DFT results

r2SCAN+rVV10 run on TiSi(110) covered by TaN(10-10) [P-62m] finished: work per unit area to separate the interface into two free surfaces = 3.50 J m-2, shortest nearest-neighbor distance across the interface = 1.99 Å, work function difference (TaN minus TiSi) = -0.654 eV
r2SCAN+rVV10 run on InP(110) covered by AcH2(110) (remark: this method failed a lab check: work of separation) finished: work per unit area to separate the interface into two free surfaces = 1.92 J m-2